Simulation summary

r2SCAN+rVV10 with HSE06 band edges predicts that the SnO2(110) (P42/mnm)/InGaSb2(100) (P-4m2) [zincblende (110)] interface has a VBM of SnO2 relative to InGaSb2 of -3.12 eV and a CBM of SnO2 relative to InGaSb2 of -0.381 eV.
HSE06 with r2SCAN's spin-orbit shift gives the MgI2/WTe2 vdW heterojunction a calculated band gap Eg of WTe2 of 1.14 eV and a calculated band gap Eg of MgI2 of 4.25 eV.
r2SCAN+rVV10 predicts that a stack of two GeAs2 monolayers has a reversible work of separation per unit interface area of 0.325 J/m², a tangential stiffness of 20.5 GPa/nm and an interlayer gap d_gap (nucleus to nucleus) of 1.35 Å.
r2SCAN+rVV10 gives GdScO3(001) (Pnma)/Ge3N4(10-10) (P31c) a work of separation (WoS) of 2.34 J/m², a shortest nearest-neighbor distance across the interface of 1.74 Å and an interfacial dipole of -1.03 eV.
r2SCAN+rVV10 predicts that KN3(100) (I4/mcm)/Te(10-10) (P3121) has a work of separation (WoS) of 0.207 J/m², a shortest nearest-neighbor distance across the interface of 3.20 Å and an interfacial dipole of -0.0600 eV.
r2SCAN+rVV10 with HSE06 band edges predicts that the PbTiO3(100) (P4mm)/InGaP2(100) (P-4m2) [zincblende (110)] interface has a VBM of PbTiO3 relative to InGaP2 of -1.14 eV and a CBM of PbTiO3 relative to InGaP2 of -0.0634 eV.
r2SCAN+rVV10 gives BN(100) (F-43m)/BaSe3(001) (P-421m) a work of separation (WoS) of 0.686 J/m², a shortest nearest-neighbor distance across the interface of 1.95 Å and an interfacial dipole of -0.676 eV.
r2SCAN+rVV10 gives NbN(100) (Fm-3m)/PrScO3(100) (Pnma) (remark: this method failed a lab check: work of separation) a work of separation (WoS) of 2.09 J/m².
r2SCAN+rVV10 with HSE06 band edges predicts that the LaAlO3(110) (Pm-3m)/ZrO2(110) (Fm-3m) interface, fit 2 has a VBM of LaAlO3 relative to ZrO2 of 0.417 eV and a CBM of LaAlO3 relative to ZrO2 of 0.291 eV.
r2SCAN+rVV10 predicts that GaAs(110) (F-43m)/SrZrO3(100) (Pm-3m), fit 3 has a work of separation (WoS) of 0.850 J/m², a shortest nearest-neighbor distance across the interface of 1.92 Å and an interfacial dipole of 1.81 eV.
r2SCAN+rVV10 gives NaH(100) (Fm-3m)/CuInS2(101) (I-42d) a work of separation (WoS) of 0.645 J/m², a shortest nearest-neighbor distance across the interface of 1.74 Å and an interfacial dipole of -1.67 eV.
r2SCAN+rVV10 gives PtSe2(0001) (P-3m1)/CaZnF4(112) (I41/a) (remark: this method failed a lab check: work of separation) a work of separation (WoS) of 0.412 J/m².
HSE06 + SOC gives the ZnCdSe (Zn content 18.75%)/Cd0.5Mg0.5Se0.875Te0.125 heterojunction, strained to Zn0.125Cd0.875Se (001) a CBM of Cd0.5Mg0.5Se0.875Te0.125 relative to Zn0.1875Cd0.8125Se of 0.546 eV, a VBM of Zn0.1875Cd0.8125Se relative to Cd0.5Mg0.5Se0.875Te0.125 of 0.110 eV, a calculated band gap Eg of Zn0.1875Cd0.8125Se of 1.48 eV and a calculated band gap Eg of Cd0.5Mg0.5Se0.875Te0.125 of 2.13 eV.
r2SCAN+rVV10 predicts that V(111) (Im-3m)/Ba2OTe(001) (P4/nmm) (remark: this method failed a lab check: work of separation) has a work of separation (WoS) of 1.07 J/m².
r2SCAN with HSE06 band edges predicts that the Lu–Si(100) interface has an n-type SBH of 0.134 eV and a p-type SBH of 0.985 eV.
r2SCAN+rVV10 with HSE06 band edges gives the ZnV2O6(10-1) (C2/m)/BaAu2O4(112) (I41/a) interface a VBM of ZnV2O6 relative to BaAu2O4 of -1.61 eV and a CBM of ZnV2O6 relative to BaAu2O4 of -1.03 eV.